At the DFT (PBE) level, Ga<sub>Al</sub> (site 2 of 4) in orthorhombic TiTaAl<sub>4</sub> [Amm2] (substitution level 1/24) shows a N(E) within ~0.4 eV of E<sub>F</sub> of 0.419 states/eV per atom.

According to HSE06 hybrid DFT, a neutral Se vacancy in a sheet of HfSSe (36-atom cell) (remark: doubtful: the step to a band edge, which was taken from another method's bands, may not hold here) has an E<sub>vac</sub> − E<sub>VBM</sub> of 4.8 eV.

According to DFT (PBEsol), rhombohedral AlBNAs (11-20) [R3m] (9.8 Å thick film) has a surface energy γ of 1.2 J/m^2.

According to HSE06@PBE, orthorhombic HfSnS<sub>4</sub> (110) [Imma] (7.7 Å thick film) has an E<sub>vac</sub> − E<sub>VBM</sub> of 6.7 eV.

According to DFT (PBEsol), the (100) surface of RuNi7Si4 [C2/m] (15.2 Å film) has an average nearest-neighbor distance of 2.303 Å, a film thickness t from the outermost nuclear positions of 14.82 Å and a minimum atomic pair distance r<sub>min</sub> of 2.238 Å.

According to rSCAN, a neutral Al-on-P antisite (next to 4 Al) in Al2GaP3 [P3m1] (24-atom cell, from the pure elements) (remark: doubtful: it includes the strain energy of another functional's geometry) has a defect formation energy of 4.3 eV.

At the PBE0@PBE level, the (0001) surface of β-Ge3N4 [P63/m] (4.6 Å film) shows a theoretical minimum direct energy gap of 2.407 eV.

According to r2SCAN meta-GGA, monoclinic ordered Ge<sub>0.5</sub>Si<sub>0.5</sub>O<sub>2</sub> [P2/c] has a minimum atomic pair distance r<sub>min</sub> of 1.759 Å.